When Al(N(CH3)2)3 adsorbed on Al/Ni-terminated NiAl(110) precovered with 8.5 CO per nm² (1.64 nm² cell) is calculated with RPBE//rev-vdW-DF2 (remark: the same calculation in rev-vdW-DF2 missed its lab check on clean surfaces), the adsorption energy (negative if bound) is 0.40 eV.
When Mg-Si co-doped wurtzite AlN with 8.33% Mg and 8.33% Si on the cation sites ((0001) film at +2% biaxial strain, one quasi-random Al40Mg4Si4N48 cell, lowest unconstrained path found for polarization reversal in 48 formula units) is calculated with r2SCAN meta-GGA (remark: not checked against measurements), the switching barrier is 73.2 meV per formula unit.
We ran r2SCAN meta-GGA on Si_Al point defect close to the interface of amorphous Al2O3 on amorphous SiO2 (0.1 Å into the amorphous Al2O3 from interface 2, at a site bonded to 4 O) (remark: one site in one model; a metastable level in HSE06; includes a wider rearrangement of the stack; not converged with the cell's size; the same calculation in HSE06 missed its lab check) and found that its transition level above valence band of amorphous Al2O3 (0/-1) is 2.51 eV.
We ran r2SCAN meta-GGA on an Os dopant on a Ge site (OsGe) in rutile GeO2 (net spin 3 μB at charge +1 and 2 μB at charge 0) (remark: the spin is unsure; such energies were too low in their lab check) and found that its vertical emission energy if radiative (electron capture at charge +1) is 0.88 eV, its vertical photoionization energy (electron release from charge 0) is 2.20 eV, its vertical emission energy if radiative (hole capture at charge 0) is 0.30 eV and its vertical photoionization energy (hole release from charge +1) is 1.63 eV.
We ran r²SCAN on HSE06 geometries on a complex of H in an interstitial position and a Ca dopant on a Ga site (H_i–Ca_Ga) in monoclinic Ga2O3 (charge +1, spin 1/2, on the Ga site with 6 O at a mean 2.00 Å, about C1 symmetry, nucleus: O with 3 Ga at 1.86 to 1.95 Å, 2.77 Å from the atom with the most spin) (remark: in a test radical the isotropic part was over 25% off the all-electron value) and found that its isotropic ¹⁷O hyperfine coupling a is -8.93 MHz and its axial ¹⁷O hyperfine coupling b (A∥ = a + 2b) is -9.91 MHz.
We ran RPBE//r²SCAN+rVV10 on the reaction O-H* + Zr(NMe2)4 → O-Zr(NMe2)3* + HNMe2 (first ligand exchange) on chlorinated α-Al2O3(0001) with 5.1 terminal Cl/nm² and 5.1 bridging OH/nm² (1.37 nm² cell) (remark: not checked against measurements) and found that its adsorption energy before reaction (negative if bound) is 1.42 eV, its reaction energy (from the separated reactants to the separated products, at the best site found) is 1.81 eV and its reaction energy (from the separated reactants to the adsorbed products, before desorption) is 3.25 eV.
When an O vacancy near the interface of Hf0.5Zr0.5O2/SiO2 on the (001) surface of Si (0.9 Å into the amorphous Hf0.5Zr0.5O2 from interface 3, the second interface of SiO2 with Hf0.5Zr0.5O2, at a site bonded to 1 Si + 2 Zr) is calculated with TASK (remark: one site in one model; one charge is only metastable; the same calculation in HSE06 missed its lab check), the transition level above valence band of Si (+1/0) is -0.51 eV.
We ran r2SCAN meta-GGA on Pd2Si in P-62m (Fe2P-type structure, in tension along [2-1-10], other stresses relaxed) and found that its transverse strain (along [0001], at 1% tensile strain) is -0.5 %, its transverse strain (along [0001], at 2.5% tensile strain) is -1.1 %, its transverse strain (along [0001], at 5% tensile strain) is -1.9 %, its transverse strain (along [0001], at 7.5% tensile strain) is -2.9 %, its transverse strain (along [0001], at 10% tensile strain) is -4.2 % and its transverse strain (along [0001], at 12.5% tensile strain) is -5.4 %.
We ran r²SCAN with semicore states on a Ga atom (bonded to 5 O at 1.86 to 2.06 Å) (the lower in coupling of 2 such) in amorphous ternary oxide containing indium and gallium in a mole ratio of 1 to 2 (defect-free, quenched sample 8) (remark: such values missed their lab check; a learned potential made the glass) and found that its quadrupole coupling C_Q of ⁷¹Ga is -15.7 MHz.
When a complex of a S dopant on a C site and a P dopant on a Si site (SC–PSi) in 4H-CSi (4H polytype, charge +1, on the Si site with 4 C at 1.88 to 1.89 Å and the C site with 4 Si at 1.88 to 1.90 Å, atom: P with 3 C at 1.81 Å and 3 Si at 2.47 to 2.48 Å, part of the defect) is calculated with r²SCAN ΔSCF (remark: such values missed their lab check, which had only other elements), the core-level P 2p binding-energy shift (relative to P on Si's site at charge +1) is -1.75 eV, the initial-state part of the P 2p shift (relative to P on Si's site at charge +1) is -1.48 eV and the final-state (screening) part of the P 2p shift (relative to P on Si's site at charge +1) is -0.27 eV.
We ran r²SCAN-D4//ωB97X-D3(BJ) on the gas-phase dissociative electron attachment e⁻ + VCl3(NiPr2) → VCl2(NiPr2) + Cl⁻ (remark: not checked against measurements) and found that its thermochemical threshold energy at 0 K is 0.12 eV.
We ran HISS on an Al vacancy (VAl) in zinc-blende AlAs (net spin 2 μB at charge +1 and 3 μB at charge 0, in a metastable form at charge +1) (remark: the same atoms are lower as another defect; may be a broken-symmetry spin state; the spin is unsure; such values missed their lab check) and found that its vertical emission energy if radiative (electron capture at charge +1) is 1.81 eV, its vertical photoionization energy (electron release from charge 0) is 2.34 eV and its vertical photoionization energy (hole release from charge +1) is 0.56 eV.
When a surface Mo atom (bonded to 10 Mo, and to O of the adsorbate; 0.2 Å above the adsorbate-free surface's top heavy atom; one of 3 alike) beside intact adsorbed Hf(OtBu)4 on bare Mo(110) slab (coverage 0.65 per nm²) is calculated with PBEsol ΔSCF on r²SCAN+rVV10 geometries (remark: its lab check passed, but had no case like this), the core-level Mo 3d5/2 binding energy (from the Fermi level, calibrated to one measured line) is 227.93 eV and the core-level Mo 3d5/2 binding-energy shift (relative to the substrate's own line) is 0.03 eV.
We ran transition-state theory on RPBE//r²SCAN+rVV10 on the reaction O-H* + O-Sn(OMe)3* → (O)2Sn(OMe)2* + MeOH (later ligand exchange; following O-H* + Sn(OMe)4 → O-Sn(OMe)3* + MeOH; the grafted Sn is bonded to one O and one OH of the surface) on amorphous SiO2 surface with 4.1 OH groups per square nanometer (1.45 nm² cell) (remark: r2SCAN+rVV10 missed its lab check on barriers; one patch of a glass that a learned potential made) and found that its log10 of the rate constant of crossing the barrier in s⁻¹ (100 °C) is 5.7, its log10 of the rate constant of crossing the barrier in s⁻¹ (200 °C) is 7.2, its log10 of the rate constant of crossing the barrier in s⁻¹ (300 °C) is 8.1 and its log10 of the rate constant of crossing the barrier in s⁻¹ (400 °C) is 8.8.
When the band of the umbrella of SnH3 bonded to Ge (one mode per cell) at the reacting site after the step SnH4(g) → SnH3* + H* (at neighbouring atoms of two dimers in one row (bare Ge and bare Ge)) on bare silicon (001) surface with a 2×1 reconstruction (2.4 nm² cell) is calculated with rev-vdW-DF2 (remark: not checked against measurements; the product may have lower forms), the infrared intensity (per cell, field normal to the surface) is 150 km/mol.
We ran transition-state theory on ωB97M-V//r²SCAN+rVV10 with a CCSD(T) cluster correction on the reaction AsH3(g) + H* → AsH2* + H2(g) (exchange with a surface group; the two bonds swap partners) at a surface Ge atom on H-terminated Ge(001)-(2×1) (2.56 nm² cell) (remark: not checked against measurements) and found that its log10 of the rate of crossing the barrier in s⁻¹ (from the gas at 1 Torr, per free site, 300 °C) is -14.8, its log10 of the rate of crossing the barrier in s⁻¹ (from the gas at 1 Torr, per free site, 400 °C) is -12.1, its log10 of the rate of crossing the barrier in s⁻¹ (from the gas at 1 Torr, per free site, 500 °C) is -10.1, its log10 of the rate constant of crossing the barrier in s⁻¹ (from the adsorbed state, 300 °C) is -7.2, its log10 of the rate constant of crossing the barrier in s⁻¹ (from the adsorbed state, 400 °C) is -4.3 and its log10 of the rate constant of crossing the barrier in s⁻¹ (from the adsorbed state, 500 °C) is -2.2.